[r2SCAN+rVV10] NiPS in P21/c, (001) surface, 10.9 Å film: work function Φ = 5.2 eV
[LDA] VNiGa in I4mm, no. 107, (110) face, 3.8 Å thin film: work function Φ = 4.5 eV
[r²SCAN] TiTaMoAl in P4mm, no. 99, (110) face, 4.6 Å thin film: work function Φ = 4.9 eV
[r²SCAN] Ta5Au in Cmmm, (100) surface, 6.9 Å film: work function Φ = 4.2 eV
[vdW-DF3-opt1] AgInBi in Immm, (001) surface, 17.6 Å film: work function Φ = 4.5 eV
[PBEsol] MgYAl in P6₃/mmc, no. 194, (101̄0) face, 17.4 Å thin film: work function Φ = 3.6 eV
[PBEsol] Hf₃PtAl₃Ge₂ in P6̄2m, no. 189, (101̄0) face, 5.9 Å thin film: work function Φ = 3.6 eV
[HISS] EuIn4, (110) film, about 9 Å thick, with Tl for the outermost In: work function Φ = 3.6 eV
[HSE06] Nb₂WCN₂ in P6̄m2, no. 187, (112̄0) face, 5.9 Å thin film: work function Φ = 4.3 eV
[r²SCAN] ordered Hf₀.₅Ti₀.₅Ni in P2₁/m, no. 11, (010) face, 5.9 Å thin film: work function Φ = 4.0 eV
[r2SCAN+rVV10] Ti₂CrAg in P4/mmm, no. 123, (110) face, 8.5 Å thin film: work function Φ = 4.3 eV
[HSE06] ScTi₃In₃ in P6₃/m, no. 176, (0001) face, 9.4 Å thin film: work function Φ = 4.1 eV